DFT results

compound; space group; system; method; result
AlBNP; P3m1; using the AlBNAs cell parameters; DFT (LDA); density of states within about 0.2 eV of the Fermi level 0.215 states/eV per atom
AlBN2; P-3m1; -; optB86b-vdW; density of states within about 0.2 eV of the Fermi level 0.380 states/eV per atom
ZrMoP2; Imm2; -; DFT-PBEsol; "density of states within about 0.2 eV of the Fermi level 0.283 states/eV per atom; mean Fermi velocity 2.676 10⁵ m/s"
MoReS4; -; two-dimensional structure, under an in-plane biaxial strain of -1.6%; PW91+SOC; density of states within about 0.2 eV of the Fermi level 0.487 states/eV per atom